First-principles data

## Ni5 Sc6 (Immm, no. 71)
r²SCAN results
mean Bader basin volume (Sc): 11.9 Å³
mean Bader basin volume (Ni): 22.6 Å³

## Al8 La3 Sr1 (P3m1, no. 156)
r²SCAN results
unscreened plasma energy of free electrons: 3.17 eV
least unscreened plasma energy over polarisations: 3.11 eV
lowest plasmon: 12.89 eV
plasmonic quality −ε1/ε2 at 633 nm: 0.15
sunlight absorbed by an opaque piece: 36 %
daylight through a 10 nm film: 17 %

## C1 Cu1 Na5 O5 (Pmm2, no. 25)
r²SCAN results
electron mass (along b): 0.56 m_e
electron mass (along a): 0.86 m_e
electron mass (along c): 0.99 m_e

## beta-zinc borate phosphate
r²SCAN results
calculated band gap: 3.82 eV